Formula; Space group; Functional; Result
AlMg₂Ca₃; P4/mmm; BEEF-vdW; E_f -0.11 eV/atom
Ga₂In₂P₃Sb; Cmm2; DFT (PBEsol); E_f -0.19 eV/atom
WZrTi2N4; Pmm2; HSE12+SOC; D(E) averaged from about 0.2 eV below to about 0.2 eV above EF 0.264 states/eV per atom
Al₆PtSi₂; P6̄2m; MACE-MPA-0 (machine-learned potential); average volume per atom 16.3 Å³ per atom